DFT results

rVV10 run on Sc₂GeTe₄ [R-3m, no. 166] finished: density of states within about 0.2 eV of the Fermi level = 1.120 states/eV per atom
HSE06 run on TaHf₃C₄ [Pm-3m, no. 221] finished: density of states within about 0.2 eV of the Fermi level = 0.136 states/eV per atom
r2SCAN run on VRu₃ [Pm-3m, no. 221] finished: density of states within about 0.2 eV of the Fermi level = 1.111 states/eV per atom, mean Fermi velocity = 4.623 10⁵ m/s
WC run on Si₂GeSn [R3m, no. 160], at a pressure of 8 GPa finished: density of states within about 0.2 eV of the Fermi level = 0.126 states/eV per atom
r2SCAN run on YNiGa₂ [R-3m, no. 166] finished: density of states within about 0.2 eV of the Fermi level = 0.529 states/eV per atom, mean Fermi velocity = 4.682 10⁵ m/s, Drude plasma energy (mean over directions) = 4.674 eV, Drude plasma energy (in the basal plane) = 5.354 eV, Drude plasma energy (along c) = 2.864 eV, resistivity times mean free path, ρλ (mean over directions) = 13.56 10⁻¹⁶ Ω m²
OFR2 run on Ta5V [P4/mmm] finished: density of states within about 0.2 eV of the Fermi level = 1.463 states/eV per atom
LDA run on Co3Ag2Cu3 [P3m1] finished: density of states within about 0.2 eV of the Fermi level = 0.734 states/eV per atom, spin polarisation near the Fermi level = -54.31 %, largest spin moment on one atom = 1.587 μB
LDA run on Cu₂Au [Cmcm, no. 63] finished: density of states within about 0.2 eV of the Fermi level = 0.310 states/eV per atom
HSEsol+SOC run on HfIr₂Zn [P4/mmm, no. 123] finished: density of states within about 0.2 eV of the Fermi level = 0.118 states/eV per atom
r2SCAN+SOC run on AlRuAs [P4/nmm, no. 129] finished: density of states within about 0.2 eV of the Fermi level = 0.277 states/eV per atom
PBEsol run on Lu₄C₂SSe [P-6m2, no. 187], in the Sc₄C₂SSe lattice (remark: doubtful: the average over energy may be far from the value at the Fermi level itself, and can even change the other way) finished: density of states within about 0.2 eV of the Fermi level = 0.121 states/eV per atom
r2SCAN run on Ti₄Fe [I4/m, no. 87], (001) biaxial strain, ε_∥ = +1.6%, ε_⊥ = 0 finished: density of states within about 0.2 eV of the Fermi level = 1.234 states/eV per atom, energy relative to the unstrained cell = 7.545 meV/atom, mean in-plane stress, positive in tension = 4.693 GPa
HSE06 run on PtSn₂ [I4/mcm, no. 140] finished: density of states within about 0.2 eV of the Fermi level = 0.376 states/eV per atom
LAK run on Nb₂TiSiC₄ [P3m1, no. 156] finished: density of states within about 0.2 eV of the Fermi level = 0.444 states/eV per atom
BEEF-vdW run on InAlP₂ [Pmmn, no. 59] finished: density of states within about 0.2 eV of the Fermi level = 0.479 states/eV per atom
LDA run on CuZnSn₂O₆ [R3, no. 146] finished: density of states within about 0.2 eV of the Fermi level = 0.402 states/eV per atom, spin polarisation near the Fermi level = -99.93 %, largest spin moment on one atom = 0.617 μB
r2SCAN+rVV10 run on AgNi2In [P63/mmc] (remark: doubtful: the average over energy may be far from the value at the Fermi level itself, and can even change the other way) finished: density of states within about 0.2 eV of the Fermi level = 0.613 states/eV per atom
optB86b-vdW run on CrIr₃ [Pm-3m, no. 221], uniaxial [111] strain of +2% finished: density of states within about 0.2 eV of the Fermi level = 0.752 states/eV per atom, mean Fermi velocity = 5.415 10⁵ m/s, spin polarisation near the Fermi level = 41.75 %, largest spin moment on one atom = 1.706 μB, energy relative to the unstrained cell = 10.50 meV/atom, uniaxial stress, positive in tension = 12.10 GPa
optB88-vdW run on NiCuSb₂ [P-3m1, no. 164] finished: density of states within about 0.2 eV of the Fermi level = 0.381 states/eV per atom, mean Fermi velocity = 7.378 10⁵ m/s
TM run on Sc₂HfCu₂ [P-3m1, no. 164] finished: density of states within about 0.2 eV of the Fermi level = 1.125 states/eV per atom
SCAN run on ZrPd3 [Pm-3m], on the lattice of TiPd3 finished: density of states within about 0.2 eV of the Fermi level = 0.274 states/eV per atom, mean Fermi velocity = 3.250 10⁵ m/s
PBEsol run on SrScZn₂Ga₂ [P-3m1, no. 164], in the SrYZn₂Ga₂ lattice finished: density of states within about 0.2 eV of the Fermi level = 0.434 states/eV per atom, Drude plasma energy (mean over directions) = 3.883 eV, Drude plasma energy (in the basal plane) = 4.233 eV, Drude plasma energy (along c) = 3.066 eV, resistivity times mean free path, ρλ (mean over directions) = 18.45 10⁻¹⁶ Ω m², resistivity times mean free path, ρλ (in the basal plane) = 15.79 10⁻¹⁶ Ω m²
GW (G₀W₀@PBE) run on FeMn [Pm-3m] finished: density of states within about 0.2 eV of the Fermi level = 1.071 states/eV per atom, spin polarisation near the Fermi level = 62.92 %
MS1 run on BaCu [R-3m, no. 166] finished: density of states within about 0.2 eV of the Fermi level = 0.655 states/eV per atom
PBEsol run on Ag₂CuSbS₄ [I-42m, no. 121] finished: density of states within about 0.2 eV of the Fermi level = 0.163 states/eV per atom, shear modulus (Hill average) = 18.37 GPa, Young's modulus (Hill average) = 50.56 GPa, elastic constant C11 = 79.32 GPa, elastic constant C12 = 58.34 GPa, elastic constant C13 = 62.89 GPa
LAK run on Ba₂CaNbO₆ [C2/m, no. 12], uniaxial [100] strain of -3% finished: density of states within about 0.2 eV of the Fermi level = 0.924 states/eV per atom
PBEsol run on V₂Al [Cmcm, no. 63] finished: density of states within about 0.2 eV of the Fermi level = 0.891 states/eV per atom, shear modulus (Hill average) = 64.97 GPa, Young's modulus (Hill average) = 172.4 GPa, Poisson's ratio (Hill average) = 0.327, longitudinal speed of sound in a polycrystal = 6.944 km/s, transverse speed of sound in a polycrystal = 3.520 km/s
PBEsol run on Sc3As2S [Immm], at 20 GPa finished: density of states within about 0.2 eV of the Fermi level = 0.256 states/eV per atom
HSE06 run on PbMg₂ZnSeTe₃ [Amm2, no. 38], in the HgMg₂ZnSeTe₃ lattice finished: density of states within about 0.2 eV of the Fermi level = 0.072 states/eV per atom
WC run on 1T-palladium diselenide [P-3m1, no. 164], uniaxial [0001] strain of -1% finished: density of states within about 0.2 eV of the Fermi level = 0.418 states/eV per atom, mean Fermi velocity = 5.188 10⁵ m/s
HSE06 run on Sc₂GaP [Cmcm, no. 63], biaxially strained by -0.5% in the (001) plane finished: density of states within about 0.2 eV of the Fermi level = 0.364 states/eV per atom, energy relative to the unstrained cell = 0.619 meV/atom, mean in-plane stress, positive in tension = -0.954 GPa
SOGGA run on WRhCu₄ [F-43m, no. 216] finished: density of states within about 0.2 eV of the Fermi level = 0.617 states/eV per atom